## aqueous cleavage of the Si-N bond of Si(OPO(OH)2)(OH)2-NHSiH3 (a cluster model of nitride in phosphoric acid) by HO2⁻ (keeping its O-O bond), 3 further explicit waters, etchant at 1 mol/L, an alternative to the lowest path found, associative path
r²SCAN-D4/SMD//B3LYP-D4 results
remark: this method missed its lab check; ωB97M-V's Si-N barriers are far below those from measured etch rates
Gibbs energy barrier at 25 °C (largest rise from the reactants or any minimum reached first): 63.5 kJ/mol

## gas-phase silyl group transfer between Nb(CH3O)5 and Si2H6 producing Nb(CH3O)4(SiH3) and SiH3OCH3
ωB97X-D3(BJ) results
reaction entropy at 298 K and 1 bar: 16.2 J/(mol K)

## the reaction CH3CH2I* → CH3CHI* + H* on Rh(111) precovered with 2.5 Me-amd per nm², 1.57 nm² cell, Me-amd: N,N'-dimethylacetamidinate
optB88-vdW//rev-vdW-DF2 results
remark: not checked against measurements
reaction energy (each species adsorbed separately): 0.67 eV

## gaseous MoHCl, name: chlorohydridomolybdenum
G0W0@ωB97X-D3(BJ)//ωB97X-D3(BJ) results
remark: not checked against measurements
binding energy of occupied level 1 (counted from the highest, with levels of like energy grouped): 8.8 eV
binding energy of occupied level 2 (counted from the highest, with levels of like energy grouped): 8.8 eV
binding energy of occupied level 3 (counted from the highest, with levels of like energy grouped): 9.2 eV
binding energy of occupied level 4 (counted from the highest, with levels of like energy grouped): 9.5 eV
binding energy of occupied level 5 (counted from the highest, with levels of like energy grouped): 10.9 eV
binding energy of occupied level 6 (counted from the highest, with levels of like energy grouped): 11.3 eV

## polar Pca2₁ HfO2 with cation-site fractions of 3.12% La and 3.12% P, stress-free, one quasi-random Hf30LaPO64 cell, lowest unconstrained path found for polarization reversal in 32 formula units
r²SCAN+rVV10 results
volume per cation site (at the transition state): 33.54 Å³
calculated band gap (at the transition state): 4.39 eV

## gas-phase reaction Hf(MeCp)2(CH3)2 + SiH(NH2)3 → HfH(MeCp)2(CH3) + Si(CH3)(NH2)3, second reactant: a molecular model of a hydride on nitride; surface modeled: silicon nitride
ωB97X-D3(BJ) results
Hf-H distance (new bond in the first product): 1.86 Å
Hf-H Mayer bond order (new bond in the first product): 0.96
Hirshfeld charge on the Hf in the first product: 0.47 e
Si-C distance (new bond in the second product): 1.87 Å
Si-C Mayer bond order (new bond in the second product): 1.12
Hirshfeld charge on the Si in the second product: 0.45 e

## fluorinated (001)-oriented m-HfO2 slab with 7.6 bridge-bonded F atoms per nm², O atom (bonded to H and C; donating an H bond to O) of intact adsorbed acetylacetone (enol), coverage 0.95 per nm²
HSE06 ΔSCF on r²SCAN+rVV10 geometries results
remark: its lab check passed, but had no case like this; one of several forms of this termination; the surface is metastable, as it has a lower form
core-level O 1s binding energy (from the vacuum level of the adsorbate-free surface, calibrated to one measured line): 539.64 eV
core-level O 1s binding-energy shift (relative to the substrate's own line): 3.16 eV

## amorphous HfO2/monolayer WSe2 stack, O dangling bond (backed by two Hf) with Cl in place of the O (charge 0; 0.9 Å into the amorphous HfO2 from the interface; nearest its centre are Cl at 0.0 Å, Hf at 2.5 Å and Hf at 2.6 Å) in a stack
PBEsol on HSE06+D3(BJ) geometries results
remark: atoms' shifts narrowly missed their lab check; one small model of the interface
initial-state Hf 4f binding-energy shift caused by the defect (one atom 2.5 Å from the defect's centre): -0.01 eV
initial-state Hf 4f binding-energy shift caused by the defect (one atom 2.6 Å from the defect's centre): -0.09 eV
initial-state O 1s binding-energy shift caused by the defect (mean over 2 atoms 2.9 Å from the defect's centre, the lower in value of 2 sorts there): 0.03 eV
initial-state O 1s binding-energy shift caused by the defect (one atom 2.9 Å from the defect's centre, the higher in value of 2 sorts there): 0.10 eV
initial-state Se 3d binding-energy shift caused by the defect (one atom 3.0 Å from the defect's centre): -0.17 eV
initial-state O 1s binding-energy shift caused by the defect (one atom 3.2 Å from the defect's centre): -0.11 eV

## amorphous In-Ga-Zn-O (In:Ga:Zn = 1:3:2), Ga atom (bonded to 4 O; 3.67 Å from the defect) at an O vacancy holding one H (charge +1; as H on metal; the missing O was bonded to 2 Ga and 2 Zn; nearest metals Zn at 1.7 Å, Ga at 1.9 Å, Ga at 2.3 Å, Zn at 2.4 Å and Ga at 3.4 Å)
DFT-r2SCAN results
remark: not checked against measurements; a learned potential made the glass; without the cell's charged background, about 0.2 eV higher per unit of positive charge; with the core hole its sign may differ
initial-state Ga 1s binding-energy shift (relative to its element's mean in the defect-free film): 0.04 eV
initial-state Ga 1s binding-energy shift (relative to the same atom without the defect): 0.13 eV

## clean Pd(111), ordered monolayer of the amine C12H27N (R-NH2 → RNH2*, R = dodecyl), 3.81 molecules per nm², 1 per cell
rev-vdW-DF2 results
remark: this kind of calculation missed its lab check; r2SCAN+rVV10's magnetism here may be an artefact
monolayer thickness (from the uncoated surface's top atom to the molecules', not counting H): 12.2 Å

## reaction MoOCl4(g) + 3 SiH3CH3(g) → MoSi2(s) + SiCl4(g) + CO(g) + 5 H2(g) + 2 CH4(g)
CCSD(T) with measured sublimation enthalpies and rev-vdW-DF2's formation energy of the solid results
reaction enthalpy at 298 K: -4.46 eV

## wurtzite gallium(III) nitride (P63mc), magnesium–beryllium complex (Mg_Ga–Be_i), charge +1, Cs symmetry, local vibrational mode: the 5th highest of 8, in a phonon gap
DFT-r2SCAN results
share of the mode's kinetic energy (on an N 1.71 Å from the defect's Be): 0.40
share of the mode's kinetic energy (on the defect's Be): 0.24
share of the mode's kinetic energy (on an N 1.67 Å from the defect's Be): 0.08
share of the mode's kinetic energy (on an N 1.66 Å from the defect's Be): 0.07
share of the mode's kinetic energy (on a Ga 2.26 Å from the defect's Be, the higher in share of 2 such): 0.04
share of the mode's kinetic energy (on a Ga 2.26 Å from the defect's Be, the lower in share of 2 such): 0.03